H<sub>2</sub>Se on clean Ge(100)-p(2×2) with buckled dimers, coverage 0.78 per nm², intact; r2SCAN+rVV10 (remark: at best metastable, as a reacted form is lower in r2SCAN+rVV10); shortest bond from adsorbate Se to surface Ge: 2.64 Å; largest change in Se-H bond length on adsorption: 0.026 Å